{"formula": "Zr-doped Zn2SnO4 (P4122), 12.5% Zr_Zn, 3.1×10²¹ cm⁻³", "case": "neutral dopant in a periodic supercell, site coordinated by 4 O, undoped r2SCAN lattice parameters, site symmetry 1, without SOC", "xc": "HSE06 on r2SCAN geometries", "remark": "not checked against measurements; the host is distorted throughout the cell; another form is close in energy, and other methods may prefer it", "calculated mean energy of the lowest impurity band in the gap (above the valence band edge) [eV]": 0.12, "calculated bottom of the lowest impurity band in the gap (above the valence band edge) [eV]": 0.06, "calculated top of the lowest impurity band in the gap (above the valence band edge) [eV]": 0.17, "filling of the lowest impurity band in the gap [%]": 100, "share on Zr of the lowest impurity band in the gap [%]": 0.0, "share on Zr's neighbors of the lowest impurity band in the gap [%]": 7}
{"formula": "In2O3 (Ia-3) with I on 4.17% of the O sites (1.9×10²¹ cm⁻³)", "case": "periodic array of neutral dopants, at the undoped r2SCAN lattice, no spin-orbit coupling", "xc": "HSE06 on r2SCAN geometries", "remark": "not checked against measurements", "calculated mean energy of the lowest impurity band in the gap (above the valence band edge) [eV]": 0.19, "calculated bottom of the lowest impurity band in the gap (above the valence band edge) [eV]": 0.01, "calculated top of the lowest impurity band in the gap (above the valence band edge) [eV]": 0.40, "filling of the lowest impurity band in the gap [%]": 100, "share on I of the lowest impurity band in the gap [%]": 20, "share on I's neighbors of the lowest impurity band in the gap [%]": 4}
{"formula": "Sb-doped GaN (P63mc, 2.78% of N sites substituted, 1.2×10²¹ cm⁻³)", "case": "periodic charge-neutral doping, pristine r2SCAN lattice constants, SOC not included", "xc": "LAK on r2SCAN geometries", "remark": "not checked against measurements", "calculated mean energy of the lowest impurity band in the gap (above the valence band edge) [eV]": 0.75, "calculated bottom of the lowest impurity band in the gap (above the valence band edge) [eV]": 0.45, "calculated top of the lowest impurity band in the gap (above the valence band edge) [eV]": 1.33, "filling of the lowest impurity band in the gap [%]": 100, "share on Sb of the lowest impurity band in the gap [%]": 38, "share on Sb's neighbors of the lowest impurity band in the gap [%]": 18}